First-principles data

| Compound | Symmetry | System | Method | Remark | Surface energy γ [J m⁻²] |
|---|---|---|---|---|---|
| Li2NiMo3N6 (10-13) | P6322, no. 182 | - | DFT (r2SCAN) | - | 1.66 |
| SrCoGe (101) | I41md, no. 109 | - | DFT (r2SCAN) | - | 0.91 |
| Nb10V14GaSn7H2 | Pmmm | (001) surface | DFT (r2SCAN) | - | 1.94 |
| Tb6CrSbTe | P-6 | (11-20) surface | DFT (r2SCAN) | - | 0.90 |
| Cr7MnSi16 (201) | P4/mmm, no. 123 | - | DFT (r2SCAN) | - | 2.23 |
| ScPtGa (201) | Pnma, no. 62 | - | DFT (r2SCAN) | - | 1.48 |
| gallium sesquitelluride (100) | Imm2, no. 44 | - | DFT (r2SCAN) | - | 0.29 |
| Rb2Au3In (100) | Pmma, no. 51 | - | DFT (r2SCAN) | - | 0.43 |
| Si3B10C (22-1) | Cm, no. 8 | - | DFT (r2SCAN) | may be polar | 2.66 |
| BaIn2Ge6As2 | P-3m1 | (10-13) surface | DFT (r2SCAN) | - | 0.70 |
| CdMnGeO4 (100) | Pnma, no. 62 | - | r²SCAN+U+rVV10 | - | 1.13 |
| CoAuO2 (01-18) | R-3m, no. 166 | no spin | DFT (r2SCAN) | may be polar | 1.51 |
| Co2Rh | Pnma | (100) surface | DFT (r2SCAN) | - | 2.15 |
| CuAl3Te5 (001) | P1, no. 1 | - | DFT (r2SCAN) | - | 0.34 |
| Mg2CoRh5B2 (100) | P4/mbm, no. 127 | - | DFT (r2SCAN) | - | 2.15 |
| BiGeTe3 (01-12) | R3m, no. 160 | - | r²SCAN+rVV10 | - | 0.35 |